{"formula": "amorphous InGaZnO4 quenched at 270 K/ps", "case": "In atom (bonded to 6 O; 3.97 Å from the defect) at an O vacancy holding one H (charge -1; as H on metal; the missing O was bonded to 2 In and 2 Ga; nearest metals Ga at 1.8 Å, Ga at 2.3 Å, In at 2.5 Å, Zn at 3.4 Å and In at 3.5 Å)", "xc": "DFT-r2SCAN", "remark": "such values missed their lab check, which had only other elements; a learned potential made the glass; the structure isn't a minimum in HSE06; it may ionize in a larger cell; metals trap two of the electrons, and in HSE06 such forms are almost never as stable as charge +1; includes a lasting rearrangement of the glass", "¹¹⁵In C_Q [MHz]": 239, "asymmetry η_Q of the quadrupole coupling tensor": 0.45}